Relaxed structures from a DFT study of Si on In's site next to Zn on In's site in In2O3 (Ia-3)

They can include metastable forms and reference structures, such as a clean host or a free molecule. Learned potentials proposed many of the starting structures, and made any amorphous part.

A periodic cell (In62O96SiZn), relaxed in HSE06:
160
Lattice="-10.1395 0 10.1395 -10.1395 0 -10.1395 0 -10.1395 -10.1395" pbc="T T T"
O -8.948 -9.04 -16.763
O -11.708 -8.941 -16.328
In -10.145 -7.589 -15.533
In -7.594 -9.778 -15.192
O -13.643 -8.936 -14.096
O -8.983 -8.505 -13.97
O -11.256 -6.603 -14.043
O -6.25 -9.037 -13.649
In -14.861 -10.137 -12.673
In -9.791 -10.088 -12.675
In -12.611 -7.565 -12.686
Zn -10.598 -4.959 -12.732
In -7.525 -7.561 -12.594
O -11.305 -8.982 -11.698
O -5.888 -6.77 -11.556
O -14.073 -8.548 -11.351
O -3.881 -8.634 -11.334
O -11.527 -6.206 -11.314
O -11.291 -3.466 -11.337
O -8.57 -8.875 -11.237
O -8.483 -5.996 -11.157
In -10.086 -7.517 -10.421
In -12.658 -9.775 -10.155
In -12.623 -4.737 -10.177
In -2.521 -9.813 -10.139
Si -7.556 -5.127 -10.103
In -5.074 -7.605 -9.881
In -15.199 -7.604 -9.799
In -10.163 -2.559 -9.826
O -8.463 -4.055 -9.165
O -13.608 -6.258 -9.058
O -16.785 -8.965 -9.025
O -6.627 -8.869 -9.029
O -11.29 -8.597 -8.957
O -3.616 -6.251 -9.03
O -6.535 -5.895 -8.995
O -11.7 -1.19 -9.012
O -1.119 -8.571 -8.939
O -14.072 -3.509 -8.942
O -9.238 -6.768 -8.695
O -14.032 -9.021 -8.581
O -3.89 -9.005 -8.584
O -16.393 -6.187 -8.573
O -11.277 -3.943 -8.567
O -8.953 -1.209 -8.577
In -4.763 -5.038 -7.658
In -10.496 -10.136 -7.607
In -5.408 -10.114 -7.593
In -17.746 -7.609 -7.605
In -12.671 -7.605 -7.611
In -7.681 -7.616 -7.627
In -2.562 -7.604 -7.604
In -14.861 -5.064 -7.608
In -9.81 -5.108 -7.573
In -7.589 -2.559 -7.605
In -12.673 -2.535 -7.601
In -10.479 -0.008 -7.599
O -1.224 -6.184 -6.668
O -6.278 -3.998 -6.658
O -8.955 -9.063 -6.603
O -11.357 -6.183 -6.59
O -16.409 -3.951 -6.604
O -14.016 -1.108 -6.631
O -16.329 -8.578 -6.269
O -6.215 -8.531 -6.289
O -14.109 -6.637 -6.291
O -4.017 -6.612 -6.304
O -9.018 -3.518 -6.307
O -11.252 -1.569 -6.26
O -11.709 -8.942 -6.183
O -18.731 -6.269 -6.204
O -13.646 -3.867 -6.179
O -3.526 -3.875 -6.212
O -6.637 -1.211 -6.185
O -8.55 -6.278 -6.129
In -10.141 -7.618 -5.399
In -15.221 -2.542 -5.392
In -5.062 -2.536 -5.414
In -7.615 -9.812 -5.057
In -12.67 -5.408 -5.072
In -2.536 -5.402 -5.074
In -12.678 -0.333 -5.069
In -17.79 -4.741 -5.041
In -7.604 -4.736 -5.048
In -15.206 -7.606 -4.731
In -5.07 -7.6 -4.726
In -10.133 -2.523 -4.73
O -13.636 -8.941 -3.965
O -16.789 -6.269 -3.98
O -11.698 -3.865 -3.955
O -1.612 -3.846 -3.976
O -8.58 -1.172 -3.956
O -9.016 -8.589 -3.862
O -11.23 -6.638 -3.851
O -6.63 -6.269 -3.929
O -6.192 -3.501 -3.886
O -14.098 -1.569 -3.874
O -3.962 -1.562 -3.876
O -16.344 -3.523 -3.805
O -6.263 -9.043 -3.503
O -13.975 -6.179 -3.548
O -3.874 -6.186 -3.512
O -8.947 -3.934 -3.51
O -11.33 -1.093 -3.503
O -19.139 -4.036 -3.443
In -15.514 -5.103 -2.555
In -12.664 -7.616 -2.541
In -7.604 -7.614 -2.526
In -10.484 -5.067 -2.533
In -5.412 -5.075 -2.528
In -17.806 -2.612 -2.513
In -12.665 -2.518 -2.54
In -7.604 -2.512 -2.533
In -2.547 -2.544 -2.537
In -4.717 -0.003 -2.536
O -11.302 -9.024 -1.561
O -8.952 -6.187 -1.565
O -3.889 -3.976 -1.555
O -14.043 -3.927 -1.572
O -16.404 -1.212 -1.572
O -6.271 -1.099 -1.552
O -6.194 -6.638 -1.184
O -11.26 -3.5 -1.199
O -19.15 -1.591 -1.181
O -9.028 -1.526 -1.195
O -8.557 -8.968 -1.109
O -11.725 -6.264 -1.095
O -6.646 -3.864 -1.116
O -13.64 -1.175 -1.119
O -3.512 -1.217 -1.106
O -16.824 -4.047 -0.927
In -10.136 -7.612 -0.342
In -15.191 -2.532 -0.338
In -5.066 -2.537 -0.33
In -7.604 -5.41 0.003
In -12.685 -4.724 -0.005
In -17.738 -0.372 -0.001
In -7.606 -0.316 0.005
In -10.137 -2.524 0.339
O -8.572 -3.866 1.123
O -11.705 -1.205 1.106
O -9.016 -6.638 1.187
O -14.079 -3.489 1.184
O -16.329 -1.591 1.197
O -6.184 -1.532 1.205
O -11.337 -3.963 1.552
O -8.936 -1.101 1.566
In -9.803 -5.073 2.531
In -12.661 -2.533 2.541
In -15.553 0.001 2.539
In -7.607 -2.527 2.552
O -14.014 -1.114 3.5
O -9.03 -3.508 3.892
O -11.251 -1.57 3.878
O -6.626 -1.185 3.968
In -12.668 -0.346 5.072
In -10.165 -2.57 5.441
O -8.578 -1.233 6.199
O -11.339 -1.104 6.641
In -9.79 -0.014 7.603

A periodic cell (In62O96SiZn), relaxed in DD-r2SCAN (23.2% exact exchange):
160
Lattice="-10.079 0 10.079 -10.079 0 -10.079 0 -10.079 -10.079" pbc="T T T"
O -8.893 -8.991 -16.665
O -11.639 -8.887 -16.229
In -10.086 -7.545 -15.441
In -7.549 -9.723 -15.103
O -13.562 -8.882 -14.015
O -11.183 -6.562 -13.954
O -8.934 -8.456 -13.888
O -6.218 -8.985 -13.567
Zn -10.532 -4.939 -12.656
In -9.734 -10.031 -12.601
In -12.538 -7.52 -12.61
In -7.489 -7.513 -12.524
O -11.242 -8.934 -11.631
O -5.858 -6.727 -11.488
O -3.863 -8.585 -11.27
O -13.994 -8.5 -11.287
O -11.217 -3.452 -11.277
O -8.52 -8.823 -11.169
O -11.464 -6.175 -11.244
O -8.44 -5.957 -11.098
In -10.028 -7.477 -10.362
In -2.507 -9.759 -10.081
In -12.583 -9.721 -10.096
In -12.549 -4.711 -10.118
Si -7.515 -5.094 -10.046
In -5.046 -7.565 -9.825
In -10.102 -2.548 -9.77
In -15.11 -7.561 -9.743
O -8.417 -4.027 -9.112
O -16.686 -8.912 -8.976
O -6.59 -8.818 -8.98
O -13.528 -6.226 -9.008
O -3.594 -6.22 -8.981
O -11.631 -1.189 -8.963
O -11.219 -8.548 -8.905
O -1.111 -8.522 -8.885
O -6.499 -5.86 -8.942
O -13.992 -3.49 -8.889
O -9.182 -6.725 -8.648
O -13.946 -8.973 -8.532
O -3.865 -8.959 -8.535
O -16.299 -6.15 -8.524
O -11.216 -3.924 -8.518
O -8.899 -1.2 -8.527
In -17.641 -7.566 -7.561
In -12.596 -7.562 -7.568
In -7.632 -7.567 -7.584
In -2.547 -7.561 -7.561
In -14.774 -5.037 -7.565
In -4.741 -5.016 -7.615
In -12.599 -2.522 -7.557
In -7.547 -2.546 -7.56
In -10.417 -0.01 -7.556
In -5.378 -10.056 -7.55
In -9.755 -5.078 -7.528
O -8.9 -9.011 -6.569
O -11.292 -6.147 -6.554
O -1.22 -6.147 -6.629
O -6.246 -3.981 -6.62
O -16.315 -3.933 -6.567
O -13.933 -1.102 -6.593
O -6.177 -8.481 -6.255
O -14.028 -6.6 -6.257
O -3.997 -6.577 -6.271
O -8.97 -3.497 -6.271
O -16.229 -8.529 -6.235
O -18.619 -6.236 -6.167
O -3.508 -3.856 -6.176
O -11.184 -1.561 -6.226
O -11.641 -8.89 -6.146
O -8.5 -6.244 -6.092
O -13.566 -3.844 -6.141
O -6.599 -1.208 -6.146
In -10.082 -7.576 -5.369
In -15.132 -2.529 -5.361
In -5.033 -2.525 -5.383
In -7.572 -9.757 -5.029
In -12.595 -5.378 -5.044
In -2.522 -5.372 -5.045
In -17.685 -4.715 -5.014
In -7.561 -4.71 -5.018
In -12.603 -0.333 -5.04
In -15.117 -7.563 -4.705
In -5.041 -7.558 -4.7
In -10.074 -2.509 -4.704
O -16.69 -6.235 -3.962
O -1.604 -3.825 -3.957
O -13.556 -8.889 -3.946
O -6.593 -6.236 -3.911
O -11.63 -3.842 -3.936
O -6.154 -3.483 -3.861
O -3.943 -1.556 -3.853
O -8.53 -1.169 -3.936
O -8.968 -8.541 -3.839
O -11.162 -6.601 -3.829
O -16.245 -3.502 -3.784
O -14.018 -1.562 -3.85
O -6.23 -8.994 -3.484
O -13.891 -6.143 -3.527
O -3.851 -6.148 -3.493
O -8.894 -3.915 -3.488
O -11.265 -1.087 -3.482
O -19.024 -4.021 -3.423
In -12.59 -7.573 -2.527
In -7.56 -7.571 -2.513
In -15.423 -5.073 -2.544
In -10.422 -5.04 -2.519
In -5.38 -5.047 -2.515
In -17.701 -2.601 -2.498
In -12.59 -2.506 -2.526
In -7.56 -2.499 -2.519
In -2.532 -2.534 -2.524
In -14.776 0 -2.519
In -4.691 -0.005 -2.523
O -11.238 -8.976 -1.554
O -8.897 -6.15 -1.558
O -13.958 -3.909 -1.564
O -16.31 -1.204 -1.565
O -3.865 -3.957 -1.548
O -6.237 -1.092 -1.544
O -6.156 -6.602 -1.181
O -11.192 -3.482 -1.195
O -19.039 -1.583 -1.177
O -8.978 -1.52 -1.191
O -8.507 -8.915 -1.101
O -11.657 -6.232 -1.088
O -6.608 -3.842 -1.108
O -13.56 -1.173 -1.111
O -3.491 -1.215 -1.099
O -16.725 -4.02 -0.924
In -10.077 -7.569 -0.342
In -15.101 -2.519 -0.338
In -5.038 -2.524 -0.329
In -7.56 -5.38 0.001
In -12.612 -4.7 -0.006
In -17.633 -0.371 -0.003
In -7.562 -0.315 0.003
In -10.078 -2.513 0.334
O -8.522 -3.844 1.112
O -11.638 -1.203 1.096
O -8.967 -6.601 1.18
O -14.002 -3.473 1.178
O -16.231 -1.585 1.19
O -6.147 -1.527 1.197
O -11.274 -3.946 1.542
O -8.882 -1.094 1.555
In -9.747 -5.046 2.514
In -12.587 -2.523 2.525
In -7.563 -2.514 2.534
In -15.46 -0.003 2.522
In -10.433 0 2.515
O -13.93 -1.109 3.477
O -8.98 -3.489 3.864
O -11.182 -1.565 3.851
O -6.588 -1.182 3.944
In -12.594 -0.347 5.04
In -10.105 -2.559 5.408
O -8.527 -1.233 6.158
O -11.275 -1.098 6.6
In -9.733 -0.018 7.556

A periodic cell (In62O96SiZn), relaxed in r2SCAN:
160
Lattice="-10.1569 0 10.1569 -10.1569 0 -10.1569 0 -10.1569 -10.1569" pbc="T T T"
O -8.964 -9.058 -16.794
O -11.731 -8.957 -16.357
In -10.165 -7.603 -15.561
In -7.607 -9.797 -15.219
O -13.665 -8.952 -14.121
O -11.267 -6.608 -14.062
O -9.001 -8.519 -13.996
O -6.265 -9.053 -13.67
Zn -10.614 -4.976 -12.754
In -9.809 -10.107 -12.698
In -12.633 -7.577 -12.709
In -7.547 -7.57 -12.618
O -11.326 -8.999 -11.721
O -5.899 -6.784 -11.58
O -3.89 -8.65 -11.355
O -14.099 -8.563 -11.374
O -11.302 -3.48 -11.366
O -8.585 -8.893 -11.257
O -11.547 -6.216 -11.34
O -8.504 -6.003 -11.18
In -10.104 -7.532 -10.443
In -12.681 -9.795 -10.174
In -2.526 -9.834 -10.159
In -12.645 -4.748 -10.197
Si -7.573 -5.134 -10.123
In -5.086 -7.623 -9.9
In -15.227 -7.62 -9.818
In -10.18 -2.569 -9.845
O -8.481 -4.063 -9.181
O -13.631 -6.273 -9.077
O -3.621 -6.267 -9.05
O -16.816 -8.981 -9.044
O -6.642 -8.889 -9.048
O -11.308 -8.612 -8.977
O -1.121 -8.587 -8.955
O -6.55 -5.908 -9.014
O -14.098 -3.517 -8.96
O -11.722 -1.198 -9.031
O -9.258 -6.781 -8.711
O -14.056 -9.041 -8.597
O -3.897 -9.026 -8.601
O -16.423 -6.199 -8.588
O -11.301 -3.954 -8.582
O -8.97 -1.211 -8.592
In -4.779 -5.054 -7.676
In -5.42 -10.134 -7.608
In -17.777 -7.624 -7.62
In -12.693 -7.62 -7.627
In -7.689 -7.624 -7.644
In -2.568 -7.619 -7.62
In -14.887 -5.076 -7.624
In -9.828 -5.117 -7.586
In -7.605 -2.566 -7.62
In -12.696 -2.542 -7.616
In -10.498 -0.01 -7.615
O -1.228 -6.197 -6.681
O -6.293 -4.009 -6.672
O -8.969 -9.079 -6.621
O -11.378 -6.196 -6.606
O -16.44 -3.963 -6.619
O -14.042 -1.113 -6.646
O -16.357 -8.593 -6.282
O -6.227 -8.546 -6.302
O -14.135 -6.653 -6.304
O -4.026 -6.627 -6.318
O -9.037 -3.522 -6.318
O -11.273 -1.574 -6.273
O -11.732 -8.96 -6.196
O -18.762 -6.283 -6.215
O -13.67 -3.875 -6.19
O -3.534 -3.887 -6.226
O -6.652 -1.216 -6.196
O -8.565 -6.29 -6.141
In -10.159 -7.635 -5.412
In -15.249 -2.549 -5.403
In -5.072 -2.544 -5.426
In -7.631 -9.832 -5.069
In -12.693 -5.421 -5.083
In -2.541 -5.413 -5.085
In -17.824 -4.751 -5.051
In -7.62 -4.745 -5.056
In -12.701 -0.336 -5.08
In -15.234 -7.622 -4.74
In -5.08 -7.617 -4.736
In -10.153 -2.528 -4.739
O -13.66 -8.959 -3.974
O -16.821 -6.282 -3.99
O -11.722 -3.873 -3.965
O -1.616 -3.858 -3.982
O -8.595 -1.176 -3.965
O -9.035 -8.605 -3.87
O -11.25 -6.653 -3.86
O -6.645 -6.283 -3.94
O -6.203 -3.508 -3.892
O -14.125 -1.575 -3.881
O -3.972 -1.57 -3.884
O -16.375 -3.528 -3.815
O -14 -6.191 -3.553
O -6.276 -9.062 -3.511
O -3.881 -6.197 -3.519
O -8.964 -3.944 -3.514
O -11.351 -1.096 -3.508
O -19.179 -4.056 -3.443
In -15.544 -5.112 -2.563
In -12.688 -7.632 -2.547
In -7.618 -7.629 -2.533
In -10.504 -5.079 -2.539
In -5.422 -5.086 -2.535
In -17.84 -2.624 -2.515
In -2.552 -2.553 -2.543
In -12.688 -2.525 -2.546
In -7.618 -2.518 -2.538
In -14.89 0 -2.538
In -4.727 -0.005 -2.542
O -11.324 -9.044 -1.568
O -8.967 -6.2 -1.572
O -3.895 -3.987 -1.561
O -14.068 -3.938 -1.579
O -16.436 -1.216 -1.58
O -6.283 -1.103 -1.557
O -6.204 -6.654 -1.19
O -11.281 -3.508 -1.202
O -19.186 -1.597 -1.185
O -9.047 -1.532 -1.199
O -8.572 -8.985 -1.112
O -11.747 -6.279 -1.099
O -6.66 -3.873 -1.119
O -13.664 -1.181 -1.121
O -3.517 -1.223 -1.109
O -16.855 -4.056 -0.931
In -10.155 -7.628 -0.345
In -15.219 -2.539 -0.341
In -5.077 -2.544 -0.332
In -7.619 -5.422 0.001
In -12.71 -4.736 -0.007
In -17.77 -0.374 -0.003
In -7.621 -0.319 0.004
In -10.156 -2.532 0.338
O -8.587 -3.876 1.123
O -11.729 -1.211 1.105
O -9.035 -6.654 1.188
O -14.109 -3.499 1.185
O -16.358 -1.598 1.198
O -6.195 -1.54 1.206
O -11.359 -3.975 1.555
O -8.953 -1.105 1.568
In -9.822 -5.085 2.534
In -12.684 -2.542 2.544
In -15.581 -0.003 2.542
In -10.514 0.001 2.534
In -7.621 -2.534 2.554
O -14.039 -1.118 3.503
O -9.049 -3.515 3.897
O -11.269 -1.578 3.883
O -6.64 -1.19 3.973
In -12.692 -0.35 5.079
In -10.185 -2.578 5.451
O -8.592 -1.242 6.207
O -11.361 -1.108 6.653
In -9.808 -0.018 7.614
